formula & symmetry & functional & remark & energy of mixing from ZnGa2SnN4 and ZnIn2SnN4 in the Pmm2 structure [meV/atom] \\
\hline
ZnInGaSnN4 & Pm & HSE06 & doubtful: it includes the strain energy of another functional's geometry & 6.703 \\